Calculated properties

hexagonal vanadium monosulfide (P6₃mc), ↑↑↓↓ spin order / r2SCAN meta-GGA (remark: doubtful) / energy relative to the ferromagnetically initialized solution 27.12 meV per V atom
TiV3Te8 (R-3m), spins 120° order / DFT-LDA (remark: doubtful) / energy relative to the ferromagnetically initialized solution 2.670 meV per V atom
cubic HfV (Pm3̄m), ↑↑↓↓ spin order / OFR2 (remark: doubtful) / energy relative to the ferromagnetically initialized solution -86.82 meV per V atom
MgZnV2O6 (Amm2), spins 120° spiral / HSE06 hybrid DFT (remark: doubtful: the k-mesh, or the interpolation on it, may be too coarse) / energy relative to the ferromagnetically initialized solution -0.749 meV per V atom